RPBE//r2SCAN+rVV10 gives initially bare Ni(100), after adsorbing 16.7 N per nm² (0.96 nm² cell) (remark: a rebuilt layer, which a real surface needn't reach; its electronic state is in doubt; r2SCAN+rVV10 missed its lab check on level shifts) an electron work function of 4.86 eV and a Φ(modified) − Φ(unmodified) of 0.08 eV.

RPBE on rescaled rev-vdW-DF2 geometries gives Sn in place of one Co atom 4.3 Å below the Co/Si-terminated CoSi(100) surface (remark: the same calculation in rev-vdW-DF2 missed its lab check on pure metals; the clean slab may be magnetic) a substitution energy (Sn taken from solid α-Sn, Co returned to ferromagnetic solid Co) of 4.73 eV.